CuAgSiSSe2 (space group P21) was studied in LDA (remark: doubtful: it includes the strain energy of another functional's geometry), where its heat of formation equals -0.28 eV atom⁻¹.
Within SCAN+rVV10, Cs2CdGeS2O2 (space group C2) (remark: doubtful: it includes the strain energy of another functional's geometry) is found to have a heat of formation of -1.36 eV atom⁻¹.
K2TiBr4I2 (space group C2/m) was studied in TPSS (remark: doubtful: it includes the strain energy of another functional's geometry), where its heat of formation equals -1.43 eV atom⁻¹.
Within HSE06, Ta5W4Pt (space group P4/mmm) (remark: doubtful: it includes the strain energy of another functional's geometry) is found to have a heat of formation of -0.22 eV atom⁻¹.
Fe4PtPd (space group F-43m) was studied in HSE06 (remark: doubtful), where its heat of formation equals -0.22 eV atom⁻¹.
Zr2Al2Si2C5 (space group R-3m) was studied in PBEsol, where its heat of formation equals -0.35 eV atom⁻¹.
Within HSE06, IrRh5Pt2Al8 (space group Fmmm) is found to have a heat of formation of -1.26 eV atom⁻¹.
Within SevenNet-0 (machine-learned potential), Mn2Fe3Pd3Ni2 (space group P4mm) (remark: not the ground state; doubtful: it relaxed to a cell whose proportions differ from the given one's by over 8%) is found to have a heat of formation of 0.01 eV atom⁻¹.
CuAsO2 (space group C2) was studied in r²SCAN, where its heat of formation equals -0.95 eV atom⁻¹.
Within LDA, Rb4OBr2 (space group I4/mmm) (remark: doubtful: it includes the strain energy of another functional's geometry) is found to have a heat of formation of -1.63 eV atom⁻¹.
SnGe2SiSe7S (space group P1) was studied in LAK (remark: doubtful: it includes the strain energy of another functional's geometry), where its heat of formation equals -0.38 eV atom⁻¹.
BaPtZn3 (space group Cmc21) was studied in PET-OMAD-S (machine-learned potential), where its heat of formation equals -0.37 eV atom⁻¹.
Y6P2As3Sb (space group C2/m) was studied in HSE06, where its heat of formation equals -1.73 eV atom⁻¹.
Within HSE06, InAl5 (space group P4/mmm) (remark: doubtful: it includes the strain energy of another functional's geometry) is found to have a heat of formation of 0.09 eV atom⁻¹.
RuIrCu (space group P4/nmm) was studied in r²SCAN, where its heat of formation equals 0.04 eV atom⁻¹.
Within PET-MAD-S 1.6 (machine-learned potential), Sb2Ga2SSe5 (space group Cm) (remark: doubtful: it includes the strain energy of another functional's geometry) is found to have a heat of formation of -0.41 eV atom⁻¹.
Mn5ZnGa4 (space group P4/mmm) was studied in PET-OMat-S (machine-learned potential), where its heat of formation equals -0.12 eV atom⁻¹.
Pb6Te3Se2S (space group Pmm2) was studied in PBEsol, where its heat of formation equals -0.43 eV atom⁻¹.
Within r²SCAN+D3(BJ), Hf2TiS5Se (space group Cm) is found to have a heat of formation of -1.73 eV atom⁻¹.
SnGe3Pb3C3 (space group R3m) was studied in LDA (remark: doubtful: it includes the strain energy of another functional's geometry), where its heat of formation equals 1.07 eV atom⁻¹.
Within vdW-DF3-opt2, Au4CuGa (space group Cmmm) (remark: doubtful: it includes the strain energy of another functional's geometry) is found to have a heat of formation of -0.08 eV atom⁻¹.
A nanosheet of Sn2PtS6 (space group C2/m) (layer number N = 1) was studied in r²SCAN+D3(BJ)-ATM (remark: doubtful: it includes the strain energy of another functional's geometry), where its heat of formation equals -0.53 eV atom⁻¹.
Within PBEsol, NiAu2CuSn2 (space group Immm) is found to have a heat of formation of -0.15 eV atom⁻¹.
Measurements on In2S3 (I41/amd) find a formation enthalpy of -85 kcal/mol (298 K). In2S3 (space group Imm2) was studied in HSE06, where its heat of formation equals -0.65 eV atom⁻¹.
Within r²SCAN, Cd3ZnS3Te (space group Cm) is found to have a heat of formation of -0.73 eV atom⁻¹.
Sr2PtZn (space group P21/m) was studied in HSE06 (remark: doubtful: it includes the strain energy of another functional's geometry), where its heat of formation equals -0.61 eV atom⁻¹.
Sc3As2 (space group Pnma) was studied in HSE06 (remark: doubtful: it includes the strain energy of another functional's geometry), where its heat of formation equals -1.34 eV atom⁻¹.
Within r²SCAN+D3(BJ), In2GaTeSe2 (space group Cm) is found to have a heat of formation of -0.57 eV atom⁻¹.
Hg2SeTe (space group I-42m) was studied in PBEsol, where its heat of formation equals -0.17 eV atom⁻¹.
Within PET-OMat-S (machine-learned potential), Zn2SnGeAsSb3 (space group P1) is found to have a heat of formation of -0.05 eV atom⁻¹.
A sheet of BiSbSTe2 was studied in r²SCAN+SOC (remark: doubtful: it includes the strain energy of another functional's geometry), where its heat of formation equals -0.19 eV atom⁻¹.
Within LDA, ZrW2Mo3N6 (space group P312) (remark: doubtful: it includes the strain energy of another functional's geometry) is found to have a heat of formation of -1.18 eV atom⁻¹.